{"compound": "MgO", "space_group": "Fm-3m", "system": "vacancy of Mg, charge +1, spin 3/2, about C2v symmetry, nucleus: O with 6 Mg at 2.07 to 2.15 Å, 2.95 Å from the atom with the most spin, mean of 4 alike", "method": "r2SCAN on HSE06 geometries", "remark": "HSE06, which gave the structure, may spread the hole too far; in a test radical the isotropic part was over 25% off the all-electron value", "isotropic ¹⁷O hyperfine constant A_iso [MHz]": -1.20, "b(¹⁷O) in A∥ = a + 2b [MHz]": -1.99}
{"compound": "gaseous Ru(C2H4)(CO)2", "system": "name: dicarbonyl(ethylene)ruthenium", "method": "PBE0-D3(BJ)//ωB97X-D3(BJ)", "singlet-to-triplet electronic energy change [eV]": 0.43}
{"compound": "2H-moly disulfide", "system": "Er substituting for Mo (ErMo), atoms exchanged with reservoirs of the pure elements", "method": "r2SCAN+rVV10 with HSE06 band edges", "remark": "the guest's 4f shell is frozen; not checked against measurements", "defect formation energy at mid-gap [eV]": 0.17, "ground-state defect charge for E_F − E_V = E_g/2 [e]": -1}
{"compound": "YRu3B2", "space_group": "P6/mmm, #191", "system": "cell and coordinates from the r²SCAN meta-GGA", "method": "LAK", "(ρ₀λ)_a, constant mean free path [×10⁻¹⁶ Ω m²]": 13.0, "(ρ₀λ)_c, constant mean free path [×10⁻¹⁶ Ω m²]": 8.61, "constant-mean-free-path ρλ (harmonic mean over the three principal axes) [×10⁻¹⁶ Ω m²]": 11.1}
{"compound": "[Cu(H2O)4]⁺(aq) + C2H3O2⁻(aq) ⇌ [Cu(C2H3O2)(H2O)](aq) + 3 H2O", "system": "ligand, in any protonation state: acetate", "method": "ωB97M-V/SMD//B3LYP-D4 with no outer waters", "remark": "this method missed its lab check; the method's mean absolute error on like measurements is 8.1 log units", "log10 K_assoc at T = 25 °C": 7.7, "ΔG°_rxn(25 °C) [kJ/mol]": -43.8}
{"compound": "gaseous butylphosphonic acid (BuPO3H2)", "system": "O atom (bonded to H and P; one of 2 alike), isolated molecule", "method": "r2SCAN ΔSCF on r2SCAN+rVV10 geometries", "binding energy E_b of the oxygen 1s level with respect to the vacuum level on a scale anchored to one measured peak [eV]": 539.47, "O 1s XPS peak shift in binding energy, referenced to O with 2 bonded H neighbours in H2O vapour [eV]": -0.43, "initial-state contribution to the oxygen 1s chemical shift from oxygen with 2 bonded hydrogen neighbours in H2O vapour [eV]": 0.81, "final-state component ΔE_final of the O 1s shift from O bonded to 2 H in H2O gas [eV]": -1.24}
{"compound": "freestanding (10-10)-oriented α-Al2O3 (corundum structure, R-3c) film 12 cation layers thick", "system": "hkl in the 4.8 × 4.8 × 13.0 Å cell setting, 3 H2O/62 Å² adsorbed on each face", "method": "LDA on r2SCAN+rVV10 geometries", "remark": "not checked against measurements; sensitive to the arrangement of H", "absolute vacuum-level difference between the two surfaces [eV]": 0.00}
{"compound": "(0001)-oriented β-Si3N4 with surface concentrations of 6.0 × 10¹⁴ NH2/cm² and 6.0 × 10¹⁴ NH/cm²", "system": "Si atom (in Cl4Si2; bonded to 3 Cl and Si, and to N of the surface) of the adsorbed product of the step N-H* + N-Si(SiCl3)Cl2* → (N)2Si(SiCl3)Cl* + HCl (earlier: Si2Cl6 binds at N-H and loses Cl as HCl; SiCl3 = trichlorosilyl), adsorbed at a surface density of 0.67 × 10¹⁴ per cm²", "method": "PBEsol ΔSCF on r2SCAN+rVV10 geometries", "remark": "not checked against measurements; the product may have lower forms", "ΔE_B(Si 2p3/2) relative to Si coordinated by 3 Cl and one Si in Si2Cl6 gas [eV]": -3.13}